We ran GGA-PBE on Al₅PAs₃Sb(112̄0) [R3m, no. 160] (t_film = 6.1 Å) and found that its conduction band minimum below the vacuum level is 5.0 eV.